Calculated properties

compound & symmetry & case & method & remark & result \\
\hline
wurtzite ZnO & P63mc & As on O's site, charge -1 & r2SCAN + T-matrix & not checked against measurements; the defect's scattering is probably a little low; a weak resonance can come from the cell's size & resonant phonon-scattering frequency 1.9 THz \\
w-ZnO with 4.17% Ga and 2.08% compensating vacancies on the cation sublattice & - & unstressed single-domain crystal, disorder represented by a single Zn$_{45}$Ga$_{2}$O$_{48}$ quasirandom cell & HSE06 hybrid DFT & not checked against measurements & piezoelectric constant e33 1.15 C/m²; piezoelectric constant e31 -0.65 C/m²; piezoelectric constant e15 -0.42 C/m²; piezoelectric constant e31,f of a clamped film -1.20 C/m² \\
chlorinated m-HfO$_{2}$(-111), Cl areal density 9.2 × 10¹⁴ cm⁻² & - & ligand transfer Cl* + CH3COOH → CH3COO* + HCl, which hands CH3COO to a top Hf atom (originally bonded to 4 O and 3 Cl), A = 1.31 nm² per surface cell & ωB97M-V//r2SCAN+rVV10 & not checked against measurements; a far lower form of the product probably exists; includes the strain of a crowded layer; the product has a lower form & reaction energy (from the separated reactants to the separated products) 0.02 eV; desorption energy of the gaseous product 0.32 eV \\
Cu substituting for one Pt atom at a depth of 4.6 Å in Pt(111) & - & - & r2SCAN+rVV10 on rescaled rev-vdW-DF2 geometries & the same calculation in rev-vdW-DF2 missed its lab check on pure metals & substitution energy (Cu taken from solid Cu, Pt returned to solid Pt) -0.61 eV \\
RhBr(CO) → Rh(CO) + Br (gas phase) & - & - & ωB97M-V//ωB97X-D3(BJ) & not checked against measurements & bond dissociation energy at 0 K 2.69 eV \\
a-InGaZnO$_{4}$ & - & Ga atom (bonded to 4 O at 1.80 to 1.90 Å), quenched structure 8, no defects & HSE06 on r2SCAN geometries & such values missed their lab check; a learned potential made the glass & quadrupole coupling C_Q of ⁷¹Ga 23.6 MHz \\
diamond-cubic germanium & Fd-3m & substitutional Co impurity, charge-state-specific ground-state geometry & HSE06 hybrid DFT & a charge isn't stable at this strain & change in formation energy at +2% biaxial strain in the (001) plane in the most favourable orientation (charge 0) -72 meV \\
clean W(110) & - & reaction [C2H3O2]* + HfCp2Cl2 → Cl* + [C2H3O2]Hf(C5H5)2Cl* (HfCp2Cl2 = dichlorobis(cyclopentadienyl)hafnium) at a full inhibitor layer of acetic acid (bound by AcOH → C2H3O2* + ½ H2; 7.4 per nm²), less one molecule per cell,, slab cell with a surface area of 1.48 nm² & rev-vdW-DF2//r2SCAN+rVV10 & not checked against measurements; a structure isn't fully relaxed; from a constrained structure, not a true saddle; its electronic state is in doubt; the true top may be higher & activation barrier (from the adsorbed state) 2.20 eV \\
CH$_{2}$OH(ads) → HCHO(ads) + H(ads) on Si-terminated tetragonal MoSi$_{2}$(112) & - & - & harmonic transition-state theory on RPBE//rev-vdW-DF2 & - & log10 of the forward rate constant in s⁻¹ (200 °C) -0.1; log10 of the forward rate constant in s⁻¹ (300 °C) 2.0; log10 of the forward rate constant in s⁻¹ (400 °C) 3.4; log10 of the backward rate constant in s⁻¹ (300 °C, per site at unit coverages) -1.5 \\
gas-phase dissociation AlCl2(dmae)⁻ → AlCl2⁻ + dmae & - & dmae: 2-dimethylaminoethoxo & ωB97M-V//ωB97X-D3(BJ) & not checked against measurements; the ion is at best metastable; a dipole-bound anion wouldn't show in this basis & dissociation energy at 0 K 3.23 eV \\
gas-phase reaction ZrCl4(C2H4) → ZrCl4 + C2H4 & - & - & CCSD(T)//PBE0-D3(BJ) & not checked against measurements & bond dissociation enthalpy at 298 K 18.1 kJ/mol \\
the reaction Al(CH3)2* → Al(CH3)* + CH3* on Al/Rh-terminated RhAl(110) & - & - & rev-vdW-DF2 & this method missed its lab check & activation barrier from the adsorbed reactant 0.25 eV \\
ZrN & Fm-3m & Cl trapped at a vacancy of N, Cl next to 6 Zr and 12 N, including the vacancy's formation, Cl taken from Cl2 gas, removed N referred to the pure element & RPBE on rescaled r2SCAN geometries & not checked against measurements & solution energy (without zero-point energy) 4.02 eV; solution energy (with zero-point energy from r2SCAN) 4.07 eV \\
β-silicon nitride & P6$_{3}$/m & H at an interstitial site, M$_{tot}$ = 1 μ_B at q = 0, M$_{tot}$ = 0 μ_B at q = -1, metastable state at q = 0 & DD-r2SCAN & one charge is never the lowest (negative U); such values missed their lab check & relaxation energy (charge 0, from the geometry of charge -1) 1.56 eV; Huang Rhys factor (charge 0, from the geometry of charge -1) 23; effective phonon energy (charge 0, along the 0/-1 configuration coordinate) 64 meV; relaxation energy (charge -1, from the geometry of charge 0) 1.95 eV; Huang Rhys factor (charge -1, from the geometry of charge 0) 23; effective phonon energy (charge -1, along the 0/-1 configuration coordinate) 83 meV \\
CuOCp adsorbed on Cu(111) & - & - & rev-vdW-DF2 & this method missed its lab check & formation energy (against Cu(s), CH4(g), H2O(g) and H2(g)) 6.48 eV \\
InAl7N8 & Cm & interstitial As, an ordered alloy & DD-RSH-CAM & the guest may have taken a host atom's site & distance from the As atom to its nearest neighbour, N (charge +5) 1.78 Å \\